Simulation summary

[DFT (PBEsol)] CoIrF6 (No. 148), neutral cobalt-on-iridium antisite defect (Co_Ir), calculated in a cell of 32 atoms: density of states within about 0.4 eV of the Fermi level = 0.834 states/eV per atom, spin polarisation near the Fermi level = -56.83 %, net spin moment of the cell = 19.83 μB, largest spin moment on one atom = 2.956 μB
[DFT (PBEsol)] VNi2Ge, (010)-cut slab, film thickness ~8 Å, plane indexed on the ordered lattice, Co replacing the outermost Ni atoms: mean distance to the nearest neighbour = 2.346 Å, height between the outermost atoms = 6.111 Å, distance from a replaced site to the nearest atom of the rest of the film = 2.243 Å
[hybrid DFT (HSE06)] HfNbRh6 (No. 123): density of states within about 0.4 eV of the Fermi level = 0.456 states/eV per atom
[SOGGA] BaCuGa2 (No. 63), (001) surface plane, 10.6 Å slab: work function = 3.51 eV
[DFT (r2SCAN)] rock-salt SnSe (Fm-3m), Co substituting for Sn, 1 in 16: net spin moment of the cell = 3 μB, largest spin moment on one atom = 2.402 μB
[DD-RSH-CAM] dialuminum trisulfide (No. 12): calculated widest gap near the Fermi level = 3.128 eV, calculated gap between filled and empty levels = 3.128 eV; vs measured: Al2S3 (wurtzite): band gap 4.1 eV (298 K)
[DFT (LDA)] Ti8ZnSb2 (C2/m), (110) surface, 7.8 Å film: work function = 3.89 eV
[DFT (PBEsol)] Cu7In6 (R-3m): formation energy = 0.04 eV per atom
[OFR2] Hf3AlN (No. 63), substitutional tantalum impurity at the hafnium site (Ta_Hf) (15-fold site), substituted fraction x = 1/18: density of states within about 0.4 eV of the Fermi level = 0.477 states/eV per atom
[DFT (r2SCAN)] scheelite zirconium orthogermanate, substitutional lithium impurity at the zirconium site (Li_Zr), substituted fraction x = 1/8: calculated widest gap near the Fermi level = 4.159 eV, calculated gap between filled and empty levels = 0.000 eV
[MACE-MPA-0 (machine-learned potential)] Cs8S2TeSe (No. 12): transverse speed of sound in a polycrystal = 1.382 km/s, elastic Debye temperature = 124.4 K
[GW (G₀W₀@r2SCAN)] Ca5CoO6 (No. 12), neutral hydrogen at an interstitial site (H_i), calculated in a cell of 36 atoms: calculated gap between filled and empty levels = 2.122 eV
[PET-OMat-S (machine-learned potential)] Co7Ge3Si (No. 156): bulk modulus = 167 GPa
[r2SCAN+D3(BJ)] ordered InSe0.5S0.5 (No. 44), two-dimensional crystal, 2-layer-thick film: electron affinity = 4.44 eV
[r2SCAN+rVV10] ordered MoSe0.5Te1.5 (No. 10), two-dimensional crystal, 1-layer-thick film (remark: doubtful): electron affinity = 3.76 eV
[DFT (r2SCAN)] BeHg5Te6 (No. 8): lattice constant a = 7.835 Å, lattice constant b = 13.61 Å, lattice constant c = 7.848 Å